Formula & Space group & Case & Method & Remark & Bulk modulus B0 [GPa] \\
\hline
Ag2CdSnSe4 & Aem2 & - & PET-OMat-S (machine-learned potential) & - & 40 \\
Hf4C3S & Cmmm & - & MACE-MPA-0 (machine-learned potential) & - & 223 \\
CoAuSn2 & P-3m1 & - & vdW-DF & - & 83 \\
Ru3Ag2Cu2 & I4mm & - & SevenNet-0 (machine-learned potential) & - & 156 \\
CaCdZn2O4 & P3m1 & - & MACE-MPA-0 (machine-learned potential) & - & 97 \\
Ti2Fe2Rh2SiAl & P-4m2 & - & DFT-PBEsol & - & 224 \\
Mn3S2Se & P63mc & - & PET-OMat-S (machine-learned potential) & - & 54 \\
YAuGa & C2/m & - & DFT-r2SCAN & - & 100 \\
AgCdSbS4 & I-4 & - & PET-OMat-S+D3(BJ) (machine-learned potential) & - & 25 \\
V5RhAl2 & P-4m2 & - & MACE-MPA-0 (machine-learned potential) & - & 143 \\
Ca6SiGeO2 & P4/mmm & - & HISS & - & 66 \\
W2Ru5Ir & Amm2 & - & DFT-HSE06 & - & 363 \\
La2CoAlO6 & R-3 & - & DFT-PBEsol & - & 198 \\
CrNi5 & P4/mmm & - & MACE-MPA-0 (machine-learned potential) & - & 212 \\
CaSnSb2O8 & Cmmm & - & MACE-MPA-0 (machine-learned potential) & - & 144 \\
ZrPdCuTl & F-43m & - & SevenNet-0 (machine-learned potential) & - & 135 \\
Li7Ag2 & P-31m & - & DFT-r2SCAN & - & 25 \\
Sr2Pd2Ag & C2/c & - & PET-OMAD-S (machine-learned potential) & - & 56 \\
Nd2MnIr4As3 & P-4m2 & - & SevenNet-l3i5 (machine-learned potential) & doubtful: it relaxed to a cell whose proportions differ from the given one's by over 8% & 135 \\
NiPtIr12 & P-1 & - & PET-OMat-S (machine-learned potential) & - & 316 \\
Pt3Cu5 & P4mm & - & EAM (force field) & - & 157 \\
Ba4CoAu & C2/m & - & MACE-MPA-0 (machine-learned potential) & - & 12 \\
ordered Cd0.25Hg0.75S & P-43m & - & DFT-HSE06 & - & 59 \\
ZrTl6 & Fm-3m & - & PET-MAD-S 1.6 (machine-learned potential) & - & 47 \\
NaInAs & P-1 & - & PET-OMAD-S (machine-learned potential) & - & 30 \\
ordered Zr0.5Ti2.5GaO & Amm2 & - & DFT-PBEsol & - & 162 \\
BaRuAs & P4/nmm & - & r2SCAN+D3(BJ) & - & 34 \\
Hf2VRu & P4/mmm & cell parameters taken from Hf2TaRu & DFT-PBEsol & - & 129 \\
YMoN2 & R-3m & - & PET-OMAD-S (machine-learned potential) & - & 233 \\
TiGe2O6 & P-31m & - & MACE-MPA-0 (machine-learned potential) & - & 207 \\
Pd3Cu3Ga2 & Pmmm & - & DFT-r2SCAN & - & 166 \\
ordered Zn0.2Hg0.8Se0.4Te0.6 & I-4m2 & - & DFT-PBEsol & - & 47 \\